Simulation summary

Crystal  Symmetry  Case  Theory  Remark  Result
gas-phase addition MoO2(acac)2 + SiH4 → MoH(O)(SiH3O)(acac)2  -  acac: acetylacetonate  ωB97M-V//ωB97X-D3(BJ)  not checked against measurements  activation enthalpy at 298 K (from separated reactants, singlet path) 124.5 kJ/mol
non-crystalline Al2O3 carrying 7.2 fluorine atoms per nm² of surface  -  N atom (bonded to 2 C and Si; one of 2 alike) of intact adsorbed SiH(NMe2)3, coverage 0.90 per nm²  r2SCAN ΔSCF on r2SCAN+rVV10 geometries  its lab check passed, but had no case like this; one small patch, and a learned potential made the glass; the surface is metastable, as it has a lower form  core-level N 1s binding energy (from the vacuum level of the adsorbate-free surface, calibrated to one measured line) 404.99 eV
dissociation of adsorbed RuH(PF3)3 into adsorbed RuH(PF3)2 and PF3 on the Al-terminated RuAl(100) surface  -  -  RPBE//rev-vdW-DF2  only an estimate, as no saddle converged  activation barrier from the adsorbed reactant 0.68 eV
t-phase Hf0.5Zr0.5O2 (space group P42/nmc) with 12.5 cation% Al and 12.5 cation% Ta  -  stress-free, one quasi-random Hf12Zr12Al4Ta4O64 cell  DFT (r2SCAN)  not checked against measurements; the tetragonal cell is distorted, and is tetragonal only on average  mean optical permittivity 4.71
OH-terminated amorphous Ta2O5 (4.7 OH nm⁻²)  -  reaction Mo(PhEt)2 → Mo(PhEt)* + PhEt (Mo(PhEt)2 = bis(ethylbenzene)molybdenum), 1.27 nm² cell, gas at 10 Pa  transition-state theory on HSE06-D3(BJ)//r2SCAN+rVV10  r2SCAN+rVV10 missed its lab check on sticking probabilities; a lower path may exist; crowded by its periodic images; from a constrained structure, not a true saddle; one patch of a glass that a learned potential made; the slab has a lower form; with estimated vibrations  log10 of the rate constant of the reaction from the adsorbed state in s⁻¹ (250 °C) -14.9
diamond cubic Si  Fd-3m  interstitial C next to interstitial C, charge -1, spin 1/2, about Cs symmetry, nucleus: Si with 4 Si at 2.31 to 2.36 Å, 3.35 Å from the atom with the most spin, mean of 2 alike  DD-PBE0 on HSE06 geometries  -  net spin on the atom (in its Voronoi cell) 0.038 electrons
reaction cyclo[C(CH3)CH2CH2CHCH]* → MeCpH* + H* on Ir(211)  -  MeCpH: 1-methylcyclopentadiene  optB88-vdW//rev-vdW-DF2  the same calculation in rev-vdW-DF2 missed its lab check  activation barrier from the adsorbed reactant 0.22 eV
bare CoSi2(111) slab whose topmost trilayer is Si–Co–Si  -  N atom (bonded to 2 C and Si, and to Si of the surface; one of 2 alike) of intact adsorbed SiMe2(NMe2)2, coverage 0.91 per nm²  r2SCAN+rVV10  -  shortest bond length N-C 1.49 Å; longest bond length N-C 1.50 Å; bond length N-Si 1.83 Å; bond length N-Si (to the surface) 2.11 Å; height above the adsorbate-free surface's top heavy atom 2.1 Å
gas-phase DEA reaction CF2Cl + e⁻ → CFCl + F⁻  -  -  PBE0-D3(BJ)//ωB97X-D3(BJ)  not checked against measurements  thermochemical threshold energy at 0 K 0.95 eV
Cu2O(100) with 5.6 bridging OH per nm² (a model of copper's native oxide), carrying the product of O-H* + RuO4 → O-RuO3(OH)*  -  H2 adsorbed, 1.43 nm² cell  r2SCAN+rVV10  not checked against measurements; the precursor's own reaction is doubtful  molecular adsorption energy (negative if bound) -0.10 eV
Ge_BV_N centre in freestanding single-layer hexagonal BN  -  -  r2SCAN+rVV10  not checked against measurements  binding energy (positive if they attract) (between neutral defects) 4.29 eV
Ru(0001) with one hcp-bound O atom per four top-layer Ru atoms (2×2 periodicity)  -  surface Ru atom (bonded to 9 Ru, and to Ge of the adsorbate; 1.2 Å below the adsorbate-free surface's top heavy atom) beside reacted GeCl4 (split into Cl2Ge (on O and Ru) and 2 × Cl (on Ru)), coverage 0.99 per nm²  RPBE ΔSCF on r2SCAN+rVV10 geometries  its lab check passed, but had no case like this; other products may be lower  core-level Ru 3d5/2 binding energy (from the Fermi level, calibrated to one measured line) 279.76 eV; core-level Ru 3d5/2 binding-energy shift (relative to the substrate's own line) -0.23 eV
complex of SiHI2CH3 with AlH(CH3)2 formed when SiH2I2 and Al(CH3)3 exchange ligands in the gas phase  -  singlet  PBE0-D3(BJ)//ωB97X-D3(BJ)  not checked against measurements  enthalpy at 298 K relative to the separated reactants -50.8 kJ/mol
gaseous WI2⁺  -  quartet, cation of: tungsten diiodide  ωB97X-D3(BJ)  -  harmonic wavenumber (mode 1 of 3 in ascending order) 35 cm-1; harmonic wavenumber (mode 2 of 3 in ascending order) 228 cm-1; harmonic wavenumber (mode 3 of 3 in ascending order) 292 cm-1
*Al(CH3CH(CH2)CH3)2 + *Ti(CH3)Cl3 → *Al(CH3CH(CH2)CH3)2Cl + *Ti(CH3)Cl2 step over the Al-terminated γ-TiAl (110) facet  -  -  r2SCAN+rVV10//rev-vdW-DF2  the same calculation in rev-vdW-DF2 missed its lab check; only an estimate, as no saddle converged; the slab's lower magnetic state isn't used  activation barrier from the separately adsorbed reactants 0.55 eV
4H-SiC  P6_3mc  Cl_C–C_Si center, 4H polytype, charge +3, Cs symmetry, local vibrational mode: the 3rd highest of 4, mostly of atoms other than the defect's C, in a phonon gap  RPBE at r2SCAN's lattice  its lab check passed, but had no case like this  harmonic wavenumber 647 cm-1